Computed values

r2SCAN run on Mn substituting for Ni at the coincidence interface of NiAl(110) with bcc Ta(110), one solute atom per 0.70 nm², matched at 2:3 surface cells, rotated by 0°, Ta strained by 0.1% and 0.1% (remark: not checked against measurements; an idealized interface, with no sites tried inside the Ta; the conductor would break within itself first) finished: free-surface segregation energy from a substitutional site in bulk NiAl (negative if bound) (solute on the NiAl fracture surface) = -0.61 eV